Computed values

CdZnSi2SbP3 (P1) / r²SCAN+SOC / enthalpy of mixing ΔH_mix from the I-4 end members CdZnSi2P4 and CdZnSi2Sb4 41.97 meV atom⁻¹